When triclinic La2B4O8BrCl in P1, #1 is calculated with r2SCAN+rVV10 (remark: doubtful: it includes the strain energy of another functional's geometry), the energy relative to the composition-weighted average of LaB2O4Cl and LaB2O4Br in their P-1 forms is 1.214 meV/atom.